Ru(0001)-(2×2) with 0.25 ML of O in hcp sites, surface Ru atom (bonded to O and 9 Ru, and to Ga of the adsorbate; 1.1 Å below the adsorbate-free surface's top heavy atom; one of 2 alike) beside reacted GaCl3 (split into ClGa (on Ru) and 2 × Cl (on Ru)), at a coverage of 0.99/nm²
functional: PBEsol ΔSCF on r²SCAN+rVV10 geometries
remark: its lab check passed, but had no case like this; other products may be lower
Ru 3d5/2 core-level binding energy relative to E_F (calibrated against one experimental peak): 280.02 eV
Ru 3d5/2 binding energy shift relative to the substrate peak: 0.03 eV